Calculated properties

According to r²SCAN, Sr<sub>2</sub>CaSbO<sub>6</sub> (No. 14) has a log moment slope with log volume of 0.17 and a hydrostatic bulk modulus of 114 GPa.

According to r²SCAN, LiLa<sub>4</sub>Cd<sub>3</sub> (No. 139) has a nearest neighbours (La–Cd) of 3.37 Å and a nearest neighbours (Li–La) of 3.41 Å.

At the HSE06 level, TlMoBr<sub>6</sub> (No. 2) shows a calculated band gap of 1.0 eV.

At the r²SCAN level, Pt<sub>4</sub>AuZn (No. 123) shows a reflectance (450 nm) of 59 %, a reflectance (550 nm) of 66 %, a reflectance (633 nm) of 67 % and a reflectance (650 nm) of 68 %.